HSE06-D3(BJ)//r2SCAN+rVV10 run on hydroxylated monoclinic HfO2(-111), with 2.3 terminal OH and 2.3 bridging OH per nm², reaction O-H* + AlCl3 → O-AlCl2* + HCl (first ligand exchange), 1.31 nm² supercell (remark: not checked against measurements; other bonds change too) finished: E_ads before reaction (negative = bound) = -3.63 eV, overall reaction energy ΔE (isolated reactants → isolated products) = -2.22 eV
HSE06-D3(BJ)//r2SCAN+rVV10 with a CCSD(T) cluster correction run on Cl-terminated Si(100)-(2×1) (one Cl per dimer atom), etch step (*Si)2(*SiCl)SiCl + MeOH(g) → (*Si)2(*SiCl)Si(OCH3) + HCl(g) (MeOH replacing Cl), 1.18 nm² surface cell (remark: not checked against measurements) finished: E_ads of the reactant (negative if bound) = -0.17 eV, overall reaction energy (isolated reactants to isolated products) = 0.03 eV, reaction energy before product desorption (relative to isolated reactants) = 0.12 eV, desorption energy E_des of the volatile product = -0.09 eV
ωB97M-V//r2SCAN+rVV10 run on α-cristobalite SiO2(101) with single silanols (one OH per surface Si) at 4.9 per nm², reaction O-SiH(NMe2)2* + N2O → O-Si(NMe2)2(OH)* + N2 (oxidant's insertion; following O-H* + SiH(NMe2)3 → O-SiH(NMe2)2* + HNMe2; the grafted Si is bonded to one O of the surface), 1.63 nm² surface cell (remark: not checked against measurements) finished: reactant adsorption energy (negative if bound) = -0.36 eV, reaction energy ΔE, separated reactants → separated products = -4.63 eV, ΔE_rxn from the separated reactants to the separated products, at the most favourable site found = -4.81 eV, energy of the adsorbed products relative to the separated reactants, before desorption = -4.79 eV, desorption energy E_des (gaseous product) = 0.17 eV
RPBE//r2SCAN+rVV10 run on clean Ge(001)-2×1, strained by +1.5% in its plane, reaction Si2H6(g) → Si2H5* + H* (dissociative adsorption) at the two atoms of one dimer (bare Ge and bare Ge), 2.64 nm² cell (remark: not checked against measurements) finished: reactant adsorption energy (negative if bound) = 0.37 eV, ΔE_rxn from the separated reactants to the product = -0.79 eV
rev-vdW-DF2//r2SCAN+rVV10 run on H-terminated Si(001)-(2×1), reaction PH3(g) + H* → PH2* + H2(g) (exchange with a surface group; the two bonds swap partners) at a surface Ge atom next to Si, 2.36 nm² surface cell (remark: not checked against measurements) finished: reactant adsorption energy (negative if bound) = -0.20 eV, reaction energy ΔE, separated reactants → separated products = -0.36 eV, energy of the adsorbed products relative to the separated reactants, before desorption = -0.39 eV, desorption energy E_des (gaseous product) = 0.03 eV
HSE06-D3(BJ)//r2SCAN+rVV10 run on bare monoclinic ZrO2(-111), etch step *Zr + *OH + HF(g) → *Zr-F + H2O(g) (HF turning OH into H2O; once the site has reacted with 1 HF), 1.33 nm² cell (remark: not checked against measurements; other bonds change too) finished: reactant adsorption energy before reaction (negative means binding) = -0.63 eV
rev-vdW-DF2//r2SCAN+rVV10 run on fluorinated α-Al2O3(0001), with 10.2 F per nm², ligand transfer F* + AlCl(CH3)2 → CH3* + AlFCl(CH3), which hands CH3 to a top Al atom (originally bonded to 2 O and 2 F), 1.37 nm² cell (remark: not checked against measurements; the starting site has a lower form) finished: reactant adsorption energy before reaction (negative means binding) = -1.44 eV, overall reaction energy, separated reactants to separated products = -0.32 eV, ΔE from separated reactants to adsorbed products, prior to desorption = -1.19 eV, desorption energy of the product molecule = 0.87 eV
HSE06-D3(BJ)//r2SCAN+rVV10 run on otherwise H-terminated 4H-SiC(000-1) with bilayer steps, reaction SiHCl3(g) → SiCl3* + H* (dissociative adsorption; SiCl3 goes to the C atom and H to the Si atom) at an atom of a step's edge and a top atom bonded to it (bare Si and bare C), 2.62 nm² surface cell (remark: not checked against measurements) finished: reactant adsorption energy (negative if bound) = -0.69 eV, ΔE_rxn from the separated reactants to the product = -3.50 eV
r2SCAN+rVV10 run on amorphous Si3N4 surface with 4.3 F/nm² and 4.3 NH/nm², etch step (*N)3SiF + H2O(g) → (*N)2SiF(OH) + *NH (H2O breaking the Si-N back bond), 1.16 nm² slab cell, reaction at the Si with starting bonds of 1.58 Å to F and 1.73, 1.77 and 1.80 Å to N, of which the 1.80 Å one is cleaved (remark: not checked against measurements; one patch of a glass that a learned potential made; one site of one small amorphous model; the surface is metastable, as it has a lower form) finished: E_ads of the reactant (negative if bound) = -0.64 eV